Calculated properties

HfZrSe4I4 (P1) by PET-OMat-S+D3(BJ) (machine-learned potential) => polycrystalline shear modulus in the Voigt-Reuss-Hill approximation 12.56 GPa, VRH-averaged elastic modulus E 31.29 GPa, highest phonon frequency at q = 0 for the cell used in the calculation 305.4 cm-1, enthalpy of mixing ΔH_mix from the P-1 end members ZrSe2I2 and HfSe2I2 0.278 meV per atom, Poisson's ratio νH in the Hill approximation 0.246